amorphous InGaZnO4 of low density (4.75 g/cm³), O atom (neighbours Ga at 1.85 Å (which has 4 O), In at 2.09 Å (4 O), Zn at 2.10 Å (4 O), In at 2.28 Å (6 O); 3.11 Å from the defect) at an O vacancy holding one H (charge 0; as H on metal; the missing O was bonded to 3 In; nearest metals In at 1.8 Å, In at 2.0 Å, In at 2.2 Å, Zn at 3.1 Å and Zn at 3.3 Å) by DFT-r2SCAN (remark: not checked against measurements; a learned potential made the glass; it may ionize in a larger cell; this form is never the stable one in HSE06) -> isotropic ¹⁷O hyperfine coupling -57.1 MHz, principal ¹⁷O hyperfine value (smallest in size) -47.9 MHz, principal ¹⁷O hyperfine value (middle in size) -48.0 MHz, principal ¹⁷O hyperfine value (largest in size) -75.4 MHz
amorphous indium gallium zinc oxide with an atomic ratio of In:Ga:Zn = 3:1:1, O atom (neighbours Ga at 1.90 Å (which has 5 O), Ga at 1.90 Å (4 O), In at 2.09 Å (4 O); 4.33 Å from the defect) at an O vacancy holding one H (charge 0; as H on metal; the missing O was bonded to 1 In and 3 Zn; nearest metals Zn at 2.0 Å, Zn at 2.0 Å, In at 2.2 Å, Zn at 2.8 Å and In at 3.0 Å) by LAK on r²SCAN geometries (remark: not checked against measurements; a learned potential made the glass; it may ionize in a larger cell; this form is never the stable one in HSE06) -> isotropic ¹⁷O hyperfine coupling -72.4 MHz, principal ¹⁷O hyperfine value (smallest in size) -64.9 MHz, principal ¹⁷O hyperfine value (middle in size) -65.1 MHz, principal ¹⁷O hyperfine value (largest in size) -87.1 MHz